First-principles data

Task: estimate the r2SCAN result for HfTiRu<sub>2</sub> in P4/mmm.
Answer: volume 15.7 Å³ per atom

Q: What does r2SCAN give for MgCoRh2 in Fm-3m?
A: The volume is 13.8 Å³ per atom.

Q: What does r2SCAN give for Sr<sub>4</sub>LaRh<sub>6</sub>P<sub>6</sub> in Im-3m?
A: The volume is 18.8 Å³ per atom.

Task: estimate the PBEsol result for BaSr3 in Pm-3m.
Answer: volume 54.1 Å³ per atom

Q: What does r2SCAN give for ScTc in Pm-3m?
A: The volume is 17.1 Å³ per atom.

Q: What does r2SCAN+rVV10 give for RbNaAl<sub>2</sub>Te<sub>4</sub> in I422?
A: The volume is 31.4 Å³ per atom.

Q: What does r2SCAN give for TiOsB in P-62m?
A: The volume is 11.6 Å³ per atom.

Q: What does r2SCAN give for Y<sub>2</sub>Cu<sub>2</sub>Cd in P4/mbm?
A: The volume is 21.0 Å³ per atom.